Computed values

Within scalar-relativistic r²SCAN, an isolated pair of neutral Ne and Cs atoms (lowest electronic state found, spin-unrestricted) is found to have a net unpaired electron count at an internuclear distance of 0.2 Å of 1, a net unpaired electron count at an internuclear distance of 0.25 Å of 1, a net unpaired electron count at an internuclear distance of 0.3 Å of 1, a net unpaired electron count at an internuclear distance of 0.4 Å of 3, a net unpaired electron count at an internuclear distance of 0.45 Å of 3 and a net unpaired electron count at an internuclear distance of 0.5 Å of 3.

Within scalar-relativistic CCSD(T), the magnesium–lutetium neutral-atom pair in isolation (lowest electronic state found, spin-unrestricted) (remark: unlike r2SCAN's) is found to have a net unpaired electron count at an internuclear distance of 2 Å of 3, a net unpaired electron count at an internuclear distance of 2.2 Å of 3 and a net unpaired electron count at an internuclear distance of 2.4 Å of 1.

the molybdenum–tin neutral-atom pair in isolation (lowest electronic state found, spin-unrestricted) was studied in scalar-relativistic MP2 (remark: unlike r2SCAN's), where its net unpaired electron count at an internuclear distance of 0.4 Å equals 0.00, its net unpaired electron count at an internuclear distance of 0.45 Å equals 0.00, its net unpaired electron count at an internuclear distance of 1.4 Å equals 0.00 and its net unpaired electron count at an internuclear distance of 2 Å equals 2.

Within scalar-relativistic r²SCAN, the chromium–gallium neutral-atom pair in isolation (lowest electronic state found, spin-unrestricted) is found to have a net unpaired electron count at an internuclear distance of 1.2 Å of 3 and a net unpaired electron count at an internuclear distance of 2.4 Å of 5.

the beryllium–molybdenum neutral-atom pair in isolation (lowest electronic state found, spin-unrestricted) was studied in scalar-relativistic r²SCAN, where its net unpaired electron count at an internuclear distance of 0.35 Å equals 2, its net unpaired electron count at an internuclear distance of 0.4 Å equals 2, its net unpaired electron count at an internuclear distance of 0.45 Å equals 2, its net unpaired electron count at an internuclear distance of 0.5 Å equals 2, its net unpaired electron count at an internuclear distance of 0.6 Å equals 2 and its net unpaired electron count at an internuclear distance of 0.7 Å equals 2.

Within scalar-relativistic CCSD(T), an isolated pair of neutral Ga and Os atoms (lowest electronic state found, spin-unrestricted) (remark: unlike r2SCAN's) is found to have a net unpaired electron count at an internuclear distance of 1.5 Å of 1.

Within scalar-relativistic CCSD(T), an isolated pair of neutral P and Ni atoms (lowest electronic state found, spin-unrestricted) (remark: unlike r2SCAN's) is found to have a net unpaired electron count at an internuclear distance of 0.35 Å of 3 and a net unpaired electron count at an internuclear distance of 0.8 Å of 1.

Within scalar-relativistic MP2, the xenon–lutetium neutral-atom pair in isolation (lowest electronic state found, spin-unrestricted) (remark: unlike r2SCAN's) is found to have a net unpaired electron count at an internuclear distance of 0.4 Å of 3 and a net unpaired electron count at an internuclear distance of 1.5 Å of 1.

Within scalar-relativistic MP2, an isolated pair of neutral Ti and As atoms (lowest electronic state found, spin-unrestricted) (remark: less sure, as one determinant describes the pair poorly; unlike r2SCAN's) is found to have a net unpaired electron count at an internuclear distance of 1.6 Å of 1.

Within scalar-relativistic r²SCAN, the krypton–osmium neutral-atom pair in isolation (lowest electronic state found, spin-unrestricted) is found to have a net unpaired electron count at an internuclear distance of 2.4 Å of 4, a net unpaired electron count at an internuclear distance of 2.6 Å of 4, a net unpaired electron count at an internuclear distance of 2.8 Å of 4, a net unpaired electron count at an internuclear distance of 3 Å of 4 and a net unpaired electron count at an internuclear distance of 3.25 Å of 4.

Within scalar-relativistic r²SCAN, the carbon–zirconium neutral-atom pair in isolation (lowest electronic state found, spin-unrestricted) is found to have a net unpaired electron count at an internuclear distance of 0.125 Å of 2, a net unpaired electron count at an internuclear distance of 0.15 Å of 2, a net unpaired electron count at an internuclear distance of 0.2 Å of 2, a net unpaired electron count at an internuclear distance of 0.25 Å of 2, a net unpaired electron count at an internuclear distance of 0.3 Å of 4 and a net unpaired electron count at an internuclear distance of 0.35 Å of 4.

the cesium–tungsten neutral-atom pair in isolation (lowest electronic state found, spin-unrestricted) was studied in scalar-relativistic r²SCAN, where its net unpaired electron count at an internuclear distance of 2.6 Å equals 5 and its net unpaired electron count at an internuclear distance of 2.8 Å equals 5.

an isolated system of two neutral palladium atoms (lowest electronic state found, spin-unrestricted) was studied in scalar-relativistic CCSD(T) (remark: unlike r2SCAN's), where its net unpaired electron count at an internuclear distance of 0.8 Å equals 2, its net unpaired electron count at an internuclear distance of 1.4 Å equals 0.00 and its net unpaired electron count at an internuclear distance of 1.8 Å equals 0.00.

the copper–antimony neutral-atom pair in isolation (lowest electronic state found, spin-unrestricted) was studied in scalar-relativistic Hartree-Fock (remark: unlike r2SCAN's), where its net unpaired electron count at an internuclear distance of 0.4 Å equals 0.00 and its net unpaired electron count at an internuclear distance of 1 Å equals 2.

the lanthanum–tungsten neutral-atom pair in isolation (lowest electronic state found, spin-unrestricted) was studied in scalar-relativistic LDA (remark: unlike r2SCAN's), where its net unpaired electron count at an internuclear distance of 2 Å equals 3.

Within scalar-relativistic r²SCAN, an isolated pair of neutral Co and Ru atoms (lowest electronic state found, spin-unrestricted) is found to have a net unpaired electron count at an internuclear distance of 0.7 Å of 3, a net unpaired electron count at an internuclear distance of 0.8 Å of 3, a net unpaired electron count at an internuclear distance of 0.9 Å of 3, a net unpaired electron count at an internuclear distance of 1 Å of 1, a net unpaired electron count at an internuclear distance of 1.1 Å of 1 and a net unpaired electron count at an internuclear distance of 1.2 Å of 1.

Within scalar-relativistic r²SCAN, the antimony–iridium neutral-atom pair in isolation (lowest electronic state found, spin-unrestricted) (remark: spin-contaminated, so the true ground state's may differ) is found to have a net unpaired electron count at an internuclear distance of 0.6 Å of 0.00.

Within scalar-relativistic LDA, an isolated pair of neutral S and Nb atoms (lowest electronic state found, spin-unrestricted) (remark: unlike r2SCAN's) is found to have a net unpaired electron count at an internuclear distance of 0.25 Å of 1, a net unpaired electron count at an internuclear distance of 0.3 Å of 1, a net unpaired electron count at an internuclear distance of 0.35 Å of 1 and a net unpaired electron count at an internuclear distance of 1.2 Å of 3.

Within scalar-relativistic Hartree-Fock, the krypton–lanthanum neutral-atom pair in isolation (lowest electronic state found, spin-unrestricted) (remark: unlike r2SCAN's) is found to have a net unpaired electron count at an internuclear distance of 1.2 Å of 5, a net unpaired electron count at an internuclear distance of 1.3 Å of 5, a net unpaired electron count at an internuclear distance of 2.6 Å of 3 and a net unpaired electron count at an internuclear distance of 2.8 Å of 3.

the palladium–lead neutral-atom pair in isolation (lowest electronic state found, spin-unrestricted) was studied in scalar-relativistic r²SCAN, where its net unpaired electron count at an internuclear distance of 0.4 Å equals 0.00, its net unpaired electron count at an internuclear distance of 0.45 Å equals 0.00, its net unpaired electron count at an internuclear distance of 0.5 Å equals 2, its net unpaired electron count at an internuclear distance of 0.7 Å equals 2, its net unpaired electron count at an internuclear distance of 0.8 Å equals 2 and its net unpaired electron count at an internuclear distance of 0.9 Å equals 2.

the gallium–rhodium neutral-atom pair in isolation (lowest electronic state found, spin-unrestricted) was studied in scalar-relativistic Hartree-Fock (remark: unlike r2SCAN's), where its net unpaired electron count at an internuclear distance of 0.3 Å equals 2, its net unpaired electron count at an internuclear distance of 0.5 Å equals 2, its net unpaired electron count at an internuclear distance of 0.9 Å equals 2, its net unpaired electron count at an internuclear distance of 1 Å equals 2, its net unpaired electron count at an internuclear distance of 1.1 Å equals 2 and its net unpaired electron count at an internuclear distance of 1.2 Å equals 2.

Within scalar-relativistic r²SCAN, the sodium–lead neutral-atom pair in isolation (lowest electronic state found, spin-unrestricted) is found to have a net unpaired electron count at an internuclear distance of 1.2 Å of 3, a net unpaired electron count at an internuclear distance of 1.3 Å of 3, a net unpaired electron count at an internuclear distance of 1.4 Å of 3, a net unpaired electron count at an internuclear distance of 1.5 Å of 3, a net unpaired electron count at an internuclear distance of 1.6 Å of 3 and a net unpaired electron count at an internuclear distance of 1.8 Å of 3.

Within scalar-relativistic LDA, an isolated pair of neutral Br and Sb atoms (lowest electronic state found, spin-unrestricted) (remark: unlike r2SCAN's) is found to have a net unpaired electron count at an internuclear distance of 0.6 Å of 2.

Within scalar-relativistic ωB97M-V, the beryllium–palladium neutral-atom pair in isolation (lowest electronic state found, spin-unrestricted) (remark: unlike r2SCAN's) is found to have a net unpaired electron count at an internuclear distance of 0.2 Å of 0.00.

Within scalar-relativistic MP2, the beryllium–chromium neutral-atom pair in isolation (lowest electronic state found, spin-unrestricted) (remark: unlike r2SCAN's) is found to have a net unpaired electron count at an internuclear distance of 0.45 Å of 2, a net unpaired electron count at an internuclear distance of 0.5 Å of 2, a net unpaired electron count at an internuclear distance of 0.6 Å of 2, a net unpaired electron count at an internuclear distance of 0.7 Å of 2, a net unpaired electron count at an internuclear distance of 0.8 Å of 2 and a net unpaired electron count at an internuclear distance of 0.9 Å of 2.

Within scalar-relativistic MP2, an isolated pair of neutral Ag and Cd atoms (lowest electronic state found, spin-unrestricted) (remark: unlike r2SCAN's) is found to have a net unpaired electron count at an internuclear distance of 0.9 Å of 1.

an isolated pair of neutral Li and Sr atoms (lowest electronic state found, spin-unrestricted) was studied in scalar-relativistic PBE0 (remark: unlike r2SCAN's), where its net unpaired electron count at an internuclear distance of 1.4 Å equals 1, its net unpaired electron count at an internuclear distance of 1.5 Å equals 1 and its net unpaired electron count at an internuclear distance of 1.6 Å equals 1.

the titanium–technetium neutral-atom pair in isolation (lowest electronic state found, spin-unrestricted) was studied in scalar-relativistic r²SCAN, where its net unpaired electron count at an internuclear distance of 1.2 Å equals 1, its net unpaired electron count at an internuclear distance of 1.3 Å equals 1, its net unpaired electron count at an internuclear distance of 1.4 Å equals 1, its net unpaired electron count at an internuclear distance of 1.5 Å equals 1 and its net unpaired electron count at an internuclear distance of 1.6 Å equals 1.

Within scalar-relativistic r²SCAN, the helium–aluminum neutral-atom pair in isolation (lowest electronic state found, spin-unrestricted) is found to have a net unpaired electron count at an internuclear distance of 0.6 Å of 1, a net unpaired electron count at an internuclear distance of 0.7 Å of 1, a net unpaired electron count at an internuclear distance of 0.8 Å of 1, a net unpaired electron count at an internuclear distance of 0.9 Å of 1, a net unpaired electron count at an internuclear distance of 1 Å of 1 and a net unpaired electron count at an internuclear distance of 1.1 Å of 1.

Within scalar-relativistic ωB97M-V, an isolated pair of neutral He and La atoms (lowest electronic state found, spin-unrestricted) (remark: unlike r2SCAN's) is found to have a net unpaired electron count at an internuclear distance of 0.1 Å of 3, a net unpaired electron count at an internuclear distance of 0.15 Å of 1, a net unpaired electron count at an internuclear distance of 0.2 Å of 1, a net unpaired electron count at an internuclear distance of 0.3 Å of 1, a net unpaired electron count at an internuclear distance of 0.5 Å of 1 and a net unpaired electron count at an internuclear distance of 0.6 Å of 1.

the magnesium–rubidium neutral-atom pair in isolation (lowest electronic state found, spin-unrestricted) was studied in scalar-relativistic ωB97M-V (remark: unlike r2SCAN's), where its net unpaired electron count at an internuclear distance of 0.7 Å equals 1.

Within scalar-relativistic r²SCAN, the ruthenium–xenon neutral-atom pair in isolation (lowest electronic state found, spin-unrestricted) is found to have a net unpaired electron count at an internuclear distance of 2.8 Å of 4, a net unpaired electron count at an internuclear distance of 3 Å of 4 and a net unpaired electron count at an internuclear distance of 3.25 Å of 4.